DFT results

crystal & space group & system & functional & calculated E$_{gap}$ [eV] \\
\hline
orthorhombic CaTi$_{2}$O$_{4}$ & Cmcm & +1.6% uniaxial strain parallel to [010] & DFT (PBE) & 0.00 \\
trigonal BPO$_{4}$ & P3$_{2}$21 & pressure: 15 GPa & r2SCAN+D3(BJ) & 8.57 \\
GeSe & - & 2D sheet & DFT (PBE) & 2.28 \\
ordered SnSe$_{0.75}$S$_{0.25}$Te & - & 2D sheet, in-plane strain: -1%, biaxial & DFT (PBE) & 0.00 \\